compound  system  theory  remark  result
bare CoSi2(111), ending in a Si-Co-Si trilayer  surface Co atom (bonded to 7 Si, and to Si of the adsorbate; 0.5 Å below the adsorbate-free surface's top heavy atom) beside reacted SiH4 (split into SiH3 (on Co) and H (on Co and Si)), coverage 0.91 per nm²  r2SCAN on r2SCAN+rVV10 geometries  other products may be lower  Bader atomic charge q(Co) in the electronic ground state -1.15 e; final-state partial charge on Co from Bader analysis, including the charge of the core hole -0.84 e
pristine cobalt (0001) substrate  surface Co atom (bonded to 9 Co, and to O of the adsorbate; 0.1 Å above the adsorbate-free surface's top heavy atom; one of 3 alike) beside intact adsorbed O2, surface coverage 1.19 nm⁻²  r2SCAN on r2SCAN+rVV10 geometries  at best metastable, as a reacted form is lower  Bader atomic charge q(Co) in the electronic ground state 0.22 e; final-state partial charge on Co from Bader analysis, including the charge of the core hole 0.08 e; Co atomic spin moment (ground state) 1.89 μ_B; μ_spin(Co) with the core hole 0.58 μ_B; initial-state Co 2p3/2 CLS range over like atoms (max − min) 0.24 eV